Computed values

When lanthanum trialuminide (P6<sub>3</sub>/mmc, no. 194) is calculated with PBEsol (remark: doubtful), the density of states within about 0.2 eV of the Fermi energy is 0.537 states/eV per atom. When MoRuNiAl (P4mm) (on the lattice of TaRuNiAl) is calculated with PBEsol, the density of states within about 0.2 eV of the Fermi energy is 1.224 states/eV per atom, the Fermi-surface average of v<sub>F</sub> is 2.435 10⁵ m/s, the Drude plasma energy ħω_p averaged over directions is 4.418 eV, the in-plane Drude plasma frequency is 4.712 eV, the unscreened plasma frequency along c is 3.759 eV and the bulk resistivity × MFP, directional mean is 7.459 10⁻¹⁶ Ω m².